LDA predicts that TiO₂:Al (rutile, 2 Al_Ti + 1 V_O in 8 f.u.) (coherent epitaxial (110) film on MoO₂, most stable of the arrangements tested, P1 structure) (remark: not checked against measurements; the film keeps a shear from its dopants' order) has a strain imposed on the film's plane through the basal lattice constant (positive if tensile) of 6.89 % and a strain imposed on the film's plane through lattice constant c (positive if tensile) of -5.78 %.